Computed values

According to DFT (PBEsol), Fe5Ga (Cmmm) has an aggregate compressional wave velocity VP of 5.775 km s⁻¹, an isotropic aggregate VS of 2.997 km s⁻¹ and a Debye temperature (elastic) of 444.9 K. At the DFT (PBEsol) level, Ti3Rh6SnGe2 (Immm, #71) shows an aggregate compressional wave velocity VP of 5.665 km s⁻¹, an isotropic aggregate VS of 2.748 km s⁻¹ and a Debye temperature (elastic) of 378.4 K. According to DFT (PBEsol), FePd3Au (C2/c) has an aggregate compressional wave velocity VP of 4.597 km s⁻¹, an isotropic aggregate VS of 2.169 km s⁻¹ and a Debye temperature (elastic) of 297.5 K. According to MACE-MPA-0 (machine-learned potential), Mn3Fe8Si5 (Pm-3m, #221) has an aggregate compressional wave velocity VP of 6.876 km s⁻¹, an isotropic aggregate VS of 3.972 km s⁻¹ and a Debye temperature (elastic) of 595.6 K. At the DFT (PBEsol) level, RbKGe2H6 (Pm, #6) shows an aggregate compressional wave velocity VP of 2.916 km s⁻¹, an isotropic aggregate VS of 1.680 km s⁻¹ and a Debye temperature (elastic) of 216.2 K. According to DFT (r2SCAN), rocksalt plutonium selenide (remark: doubtful) has an aggregate compressional wave velocity VP of 3.298 km s⁻¹, an isotropic aggregate VS of 1.938 km s⁻¹ and a Debye temperature (elastic) of 215.4 K. At the DFT (PBEsol) level, HfZr5GaBi2 (Amm2, #38) shows an aggregate compressional wave velocity VP of 4.466 km s⁻¹, an isotropic aggregate VS of 2.435 km s⁻¹ and a Debye temperature (elastic) of 288.6 K. Experiment gives MgAl2O4 (Fd-3m) a longitudinal speed of sound of 9.93 km/s (spinel), a transverse speed of sound of 5.65 km/s (spinel, isotropic polycrystalline average) and a Debye temperature of 863 K (spinel, single crystal, 298 K, from elastic constants, Hill average from single-crystal elastic constants, ultrasonic pulse). According to DFT (r2SCAN), magnesium aluminum oxide spinel (Fd-3m, #227) has an aggregate compressional wave velocity VP of 9.870 km s⁻¹, an isotropic aggregate VS of 5.509 km s⁻¹ and a Debye temperature (elastic) of 864.8 K. According to GFN1-xTB (tight binding), SiGeC2 (Pmn21, #31) has an aggregate compressional wave velocity VP of 8.575 km s⁻¹, an isotropic aggregate VS of 4.879 km s⁻¹ and a Debye temperature (elastic) of 697.9 K. At the DFT (PBEsol) level, FeIrCo4 (Pmmm, #47) (remark: not the ground state) shows an aggregate compressional wave velocity VP of 5.621 km s⁻¹, an isotropic aggregate VS of 3.103 km s⁻¹ and a Debye temperature (elastic) of 460.6 K. At the MEAM (force field) level, Mn3Co (Fm-3m, #225) shows an aggregate compressional wave velocity VP of 5.103 km s⁻¹, an isotropic aggregate VS of 2.148 km s⁻¹ and a Debye temperature (elastic) of 317.2 K. At the DFT (PBEsol) level, Ac4O4Br3Cl (I4mm) shows an aggregate compressional wave velocity VP of 3.695 km s⁻¹, an isotropic aggregate VS of 2.047 km s⁻¹ and a Debye temperature (elastic) of 242.0 K. According to DFT (r2SCAN), Al3BAs2P2 (Cm, #8) has an aggregate compressional wave velocity VP of 7.233 km s⁻¹, an isotropic aggregate VS of 4.237 km s⁻¹ and a Debye temperature (elastic) of 521.3 K. At the DFT (PBEsol) level, Si4CSnGe2 (Cm) shows an aggregate compressional wave velocity VP of 5.784 km s⁻¹, an isotropic aggregate VS of 3.153 km s⁻¹ and a Debye temperature (elastic) of 390.3 K. According to DFT (LDA), AlGaTe5 (I-4, #82) has an aggregate compressional wave velocity VP of 3.072 km s⁻¹, an isotropic aggregate VS of 1.922 km s⁻¹ and a Debye temperature (elastic) of 204.9 K. At the MACE-MPA-0+D3(BJ) (machine-learned potential) level, LiCaCoH6 (F-43m, #216) shows an aggregate compressional wave velocity VP of 6.254 km s⁻¹, an isotropic aggregate VS of 3.666 km s⁻¹ and a Debye temperature (elastic) of 599.0 K. At the vdW-DF2 level, Ca3PBr3 (Pm-3m, #221) shows an aggregate compressional wave velocity VP of 4.728 km s⁻¹, an isotropic aggregate VS of 2.791 km s⁻¹ and a Debye temperature (elastic) of 294.6 K. According to DFT (PBEsol), Rh6Mg4InGa (I4/mmm, #139) has an aggregate compressional wave velocity VP of 5.359 km s⁻¹, an isotropic aggregate VS of 2.953 km s⁻¹ and a Debye temperature (elastic) of 400.0 K. At the DFT (PBEsol) level, Ba2SO (P-4m2, #115) (remark: doubtful) shows an aggregate compressional wave velocity VP of 3.194 km s⁻¹ and an isotropic aggregate VS of 0.950 km s⁻¹. According to DFT (PBEsol), Mg2AsP7 (P1) has an aggregate compressional wave velocity VP of 6.122 km s⁻¹, an isotropic aggregate VS of 3.519 km s⁻¹ and a Debye temperature (elastic) of 430.3 K. According to DFT (PBEsol), RuIrCo4 (Amm2, #38) has an aggregate compressional wave velocity VP of 5.988 km s⁻¹, an isotropic aggregate VS of 3.267 km s⁻¹ and a Debye temperature (elastic) of 478.6 K. At the hybrid DFT (HSE06) level, Ta4Nb2Mo (Cmmm, #65) shows an aggregate compressional wave velocity VP of 4.596 km s⁻¹, an isotropic aggregate VS of 2.053 km s⁻¹ and a Debye temperature (elastic) of 263.0 K. At the DFT (PBEsol) level, SrCdH4F8 (F222, #22) shows an aggregate compressional wave velocity VP of 4.677 km s⁻¹, an isotropic aggregate VS of 2.177 km s⁻¹ and a Debye temperature (elastic) of 325.5 K. According to DFT (PBEsol), Li4Sr4Bi3Sb (I4mm, #107) has an aggregate compressional wave velocity VP of 3.388 km s⁻¹, an isotropic aggregate VS of 2.043 km s⁻¹ and a Debye temperature (elastic) of 221.2 K. According to DFT (PBEsol), Ti5ReMo2 (Pmm2, #25) has an aggregate compressional wave velocity VP of 5.292 km s⁻¹, an isotropic aggregate VS of 2.456 km s⁻¹ and a Debye temperature (elastic) of 329.1 K. At the MACE-MPA-0 (machine-learned potential) level, HfFePtAl (F-43m, #216) shows an aggregate compressional wave velocity VP of 4.240 km s⁻¹, an isotropic aggregate VS of 1.845 km s⁻¹ and a Debye temperature (elastic) of 251.6 K. At the PET-OMAD-S (machine-learned potential) level, CaMgAgGa (F-43m, #216) shows an aggregate compressional wave velocity VP of 3.864 km s⁻¹, an isotropic aggregate VS of 1.958 km s⁻¹ and a Debye temperature (elastic) of 238.1 K. According to DFT (r2SCAN), Sr6HfO8 (Fm-3m, #225) has an aggregate compressional wave velocity VP of 5.728 km s⁻¹, an isotropic aggregate VS of 3.353 km s⁻¹ and a Debye temperature (elastic) of 427.2 K. At the DFT (PBEsol) level, CaMgGa2 (Fm-3m, #225) shows an aggregate compressional wave velocity VP of 4.447 km s⁻¹, an isotropic aggregate VS of 2.523 km s⁻¹ and a Debye temperature (elastic) of 303.6 K. According to DFT (r2SCAN), TaPtIn (F-43m, #216) has an aggregate compressional wave velocity VP of 4.486 km s⁻¹, an isotropic aggregate VS of 2.320 km s⁻¹ and a Debye temperature (elastic) of 284.5 K. At the DFT (PBEsol) level, Mn6FeCo5 (Immm, #71) shows an aggregate compressional wave velocity VP of 6.636 km s⁻¹, an isotropic aggregate VS of 3.600 km s⁻¹ and a Debye temperature (elastic) of 537.5 K. At the DFT (PBEsol) level, MgCd2Zn3S6 (P31m) shows an aggregate compressional wave velocity VP of 4.896 km s⁻¹, an isotropic aggregate VS of 2.388 km s⁻¹ and a Debye temperature (elastic) of 287.1 K.